[ωB97M-V//r²SCAN+rVV10] amorphous SiO2 with 4.1 OH per nm², reaction O-H* + Ru(EtCp)2 → O-Ru(EtCp)* + EtCpH (Ru(EtCp)2 = bis(ethylcyclopentadienyl)ruthenium) at a full inhibitor layer of butanoic acid (bound by nPrCOOH + OH* → C4H7O2* + H2O; 3.4 per nm²), less one molecule per cell,, 1.45 nm² cell (remark: not checked against measurements; one patch of a glass that a learned potential made; the separated products may be too high; the slab has a lower form): reaction energy from the separated reactants to the separated products = 1.69 eV